Simulation summary

BiSb2Se5 in P-3m1
functional: r2SCAN+rVV10
net magnetic moment μ: 0.00 μB per atom

boron fluoride oxide (BOF) in Cc
functional: r2SCAN+rVV10
net magnetic moment μ: 0.00 μB per atom

Ti2MoFe6 in P6_3/mmc
functional: DFT (r2SCAN)
net magnetic moment μ: 1.41 μB per atom

Ir3O5 in C2/c
functional: DFT (r2SCAN)
remark: the magnetic order is undecided
net magnetic moment μ: 0.06 μB per atom